DFT results

| Compound | Space group | Case | Theory | Remark | Result |
|---|---|---|---|---|---|
| vanadium disilicide | #180 | (10-10) surface plane, outer planes as cut: Si2/Si/V2/Si at depths of 0.0/0.6/1.3/2.0 Å | rev-vdW-DF2 | not checked against measurements | surface energy (at mid-range chemical potentials) 2.2 J/m^2; surface energy (Si-poor limit) 2.3 J/m^2; surface energy (Si-rich limit) 2.1 J/m^2 |
| Ti solute at the Σ3 (111)[1-10] STGB in fcc Rh | - | A = 0.75 nm² per solute | r²SCAN | only its sign was checked against measurements; the host has moments that may be an artifact | change in Griffith work of interfacial separation per solute atom (Rice-Wang, negative if embrittling), solute at the energetically preferred site on either fracture surface -0.32 eV; change in ideal work of separation per area, solute in its most stable free-surface site on either side -0.07 J/m^2 |
| perovskite-phase SrTiO3 with 1 yttrium and 1 niobium co-substituted for titanium in every 8 formula units | - | lowest-energy configuration found, zero stress, space group P1, pseudocubic axes a ≤ b ≤ c, single-domain response at 0 K and constant strain | r²SCAN+rVV10 with PBEsol's Born charges and ε∞ | this method missed its lab check; the cell is polar, so this may be a frozen ferroelectric's response; omits the quantum motion that keeps real SrTiO3 non-polar | average static permittivity ⟨ε_s⟩ 58.2; static relative permittivity along the a axis 48.1; b-axis static dielectric constant 64.5; static dielectric tensor component ε_cc 62.1 |
| reaction RuO(dmbd)* → Ru(dmbd)* + O* on Ru(10-11) | - | dmbd: 2,3-dimethylbutadiene | harmonic transition-state theory on r²SCAN+rVV10//rev-vdW-DF2 | the same calculation in rev-vdW-DF2 missed its lab check on barriers; the barrier may be far too high, as the path may not begin at the reactant's lowest pose | decadic logarithm of the forward rate coefficient in s⁻¹ at 200 °C 7.8; decadic logarithm of the forward rate coefficient in s⁻¹ at 300 °C 8.8; decadic logarithm of the forward rate coefficient in s⁻¹ at 400 °C 9.6; 300 °C reverse rate constant per site at unit coverages, log10(k/s⁻¹) 7.3 |
| ordered Hf0.5Zr0.5O2 | #7 | C at the O position neighboring Al at the Zr position, ordered alloy, lowest-energy configuration for each charge state | HSE | the pair may not be bound; not checked against measurements | Ω_rel for q = -3 with E_F at the valence-band maximum 7.4 Å^3; trace of the relaxation volume tensor for q = -3, E_F at the CBM 2.2 Å^3; dE_f/dε_∥ ((001) biaxial strain, tension positive, charge state -3, E_F = E_VBM) -72 meV/%; dE^f/dε under [100] uniaxial tension, charge state -3, E_F = E_V 43 meV/% |
| amorphous InGaZnO4 of low density (5.53 g/cm³) | - | O atom (neighbours Ga at 1.87 Å (which has 4 O), Ga at 2.04 Å (4 O), In at 2.16 Å (4 O); 1.81 Å from the defect) at an O vacancy (charge +2; the missing O was bonded to 3 In and 1 Ga; nearest metals Ga at 2.1 Å, In at 2.3 Å, In at 2.6 Å, In at 2.6 Å and Ga at 3.3 Å), 1 eV broadening, energy scale calibrated to ZnO's measured peak | r²SCAN with half a core hole | not checked against measurements; a learned potential made the glass; includes a lasting rearrangement of the glass | absolute height of the 1st of 3 peaks in the oxygen K-edge absorption spectrum 1.44 Mb; X-ray absorption cross-section σ at the 2nd of 3 O K-edge peaks 0.99 Mb; O K-edge XAS peak height (absolute cross section, 3rd of 3 peaks) 0.55 Mb |
| H/Ge(100)-(2×1) at 1 ML coverage (one H on each dimerized Ge) | - | band of the Ge-N stretch of N bonded to two C and Ge (mixed with the skeletal bend at N bonded to two C and Ge; one mode per cell) at the reacting site after the step Ge-H* + SiMe3(NMe2) → Ge-NMe2* + SiHMe3, 1.3 nm² supercell | rev-vdW-DF2 | not checked against measurements; the product may have lower forms | I_IR per cell (E ⊥ surface) 6.3 km/mol |
| reconstructed, initially clean β-Ga2O3(010) surface with 10.2 adsorbed H atoms per nm² | - | removal of one surface atom as H2O(g), surface unit cell of 1.37 nm² | HSE06//r²SCAN+rVV10 | not checked against measurements; a rebuilt layer, which a real surface needn't reach; an upper bound | removal energy of the most easily removed site found, with surface species providing any ligands 1.63 eV |
| a-SiO2 with an OH site density of 4.1 sites/nm² | - | reaction O-[C8H11O2Si]* + MoCl5 → O-MoCl4* + [C8H11O2Si]Cl at a full inhibitor layer of trimethoxy(phenyl)silane (bound by SiPh(OMe)3 + H* → SiC8H11O2* + CH4O; 2.1 per nm²), less one molecule per cell,, 1.45 nm² surface unit cell | optB88-vdW//r²SCAN+rVV10 | not checked against measurements; one patch of a glass that a learned potential made; the reference layer relaxed to a lower form; the slab has a lower form | transition-state energy referenced to the reactants at infinite separation 1.08 eV; reaction barrier from the adsorbed state 2.42 eV; ΔE, separated reactants → adsorbed products -0.12 eV; ΔE, separated reactants → separated products 0.52 eV |
| molybdenum | #229 | F interstitial at the 1/2⟨111⟩ edge dislocation, 1/2⟨111⟩(110) slip system, dislocation line along ⟨112⟩, one defect every 7.7 Å along the dislocation | GGA-PBEsol | - | distance between F and its closest neighboring atom in the bulk 2.02 angstrom; q_Löwdin(F), bulk -0.32 e |
| H-covered Ge(001)-2×1 | - | reaction Sn (second layer) + Ge (top layer) → Sn (top layer) + Ge (second layer) (direct exchange between the top two layers; the two bonded atoms swap places directly, with no adatom or vacancy to help), 2.56 nm² cell | r²SCAN+rVV10 | not checked against measurements | reaction energy, E(products) − E(reactants) 0.04 eV |
| the reaction SiIN(CH3)2* → SiN(CH3)2* + I* on Si-terminated C54-TiSi2(111) | - | - | r²SCAN+rVV10//rev-vdW-DF2 | the same calculation in rev-vdW-DF2 missed its lab check | activation energy (E_a) relative to the adsorbed reactant state 0.48 eV |
| gas-phase reaction Ru(CO)3(tBu-dad) → Ru(CO)3 + tBu-dad | - | tBu-dad: 1,4-di-tert-butyl-1,4-diazabutadiene | a collision-limit estimate on ωB97M-V//PBE0-D3(BJ) | not checked against measurements; unsure, as CCSD(T) disagrees | log10 of the upper limit to the high-pressure-limit rate constant (s⁻¹) at 200 °C -4.7; log10 of the upper limit to the high-pressure-limit rate constant (s⁻¹) at 300 °C -0.2; log10 of the upper limit to the high-pressure-limit rate constant (s⁻¹) at 400 °C 3.0 |
| gaseous c-C4H2F6 | - | name: 1,1,2,2,3,3-hexafluorocyclobutane | r²SCAN-D4//ωB97X-D3(BJ) | this method's mean absolute error is over its lab check's limit | vertical ionization energy 11.17 eV |
| gaseous SnH3(NCO)⁺ | - | doublet, cation of: trihydrido(isocyanato)tin | ωB97X-D3(BJ) | - | zero point energy (ZPE) 0.867 eV; lowest normal-mode frequency (harmonic) 35 1/cm; highest vibrational frequency in the harmonic approximation 2093 1/cm |
| gas-phase reaction SiH3(Me-amd) → SiH3 + Me-amd | - | Me-amd: N,N'-dimethylacetamidinato | a collision-limit estimate on r²SCAN-D4//PBE0-D3(BJ) | not checked against measurements | log10 of the upper limit to the high-pressure-limit rate constant (s⁻¹) at 200 °C -19.6; log10 of the upper limit to the high-pressure-limit rate constant (s⁻¹) at 300 °C -12.9; log10 of the upper limit to the high-pressure-limit rate constant (s⁻¹) at 400 °C -8.2 |